DFT results

formula & symmetry & functional & strongest infrared line wavenumber [1/cm] & intensity of the strongest IR band [km/mol] & ΣI_IR [km/mol] & maximum polar-mode LO frequency ωLO [1/cm] \\
\hline
KCdZn2(BO3)2F & P-31c & r²SCAN & 1243 & 5434 & 7896 & 1356 \\
Gd3InO6 & R-3 & GGA-PBEsol & 316 & 1880 & 7908 & 583 \\
Ca2CuFeO3S & P4/nmm & r2SCAN and PBEsol+U & 307 & 1645 & 6237 & 731 \\
beryllium diphosphide & P4_12_12 & r²SCAN & 559 & 94.1 & 272 & 628 \\
CuMg2V2O8 & P2_1/c & r2SCAN and HSE06 & 652 & 2016 & 10447 & 982 \\
Ca2Ag3AsO6 & C2/m & r²SCAN & 543 & 2546 & 7032 & 682 \\
TaMo2O8 & Cm & r2SCAN+U and HSE06 & 659 & 4697 & 17229 & 1030 \\
BaZnSe2 & Pnma & r2SCAN+rVV10 and r2SCAN & 121 & 209 & 724 & 264 \\